Computed values

At the r²SCAN level, In3GaSe4 [I-42m] (uniaxially strained by -1.5% along [001]) shows a mean transverse normal strain of 0.406 %.

At the GGA-PBE level, Y3Si6N11 [P4bm] (uniaxially strained by +2% along [001]) shows a mean transverse normal strain of -0.261 %.

According to GGA-PBEsol, EuIn2As2 [P63/mmc] (uniaxially strained by +1% along [1-100]) has a mean transverse normal strain of -0.297 %.

According to GGA-PBEsol, Cs2PtC2 [P-3m1] (uniaxially strained by +1.5% along [0001]) has a mean transverse normal strain of -0.276 %.

According to GGA-PBE, NbMoCo6 [P-6m2] (uniaxially strained by -1.2% along [11-20]) has a mean transverse normal strain of 0.328 %.

According to GGA-PBE, Cu2ZnSnS4 [I-42m] (+1% uniaxial strain along [001]) has a mean transverse normal strain of -0.372 %.

At the GGA-PBE level, beta-PbO2 [P42/mnm] (uniaxially strained by -0.8% along [110]) shows a mean transverse normal strain of 0.100 %.

According to GGA-PBE, stannite-type Cu2MnSnS4 (uniaxially strained by -1.5% along [100]) (remark: doubtful) has a mean transverse normal strain of 0.641 %.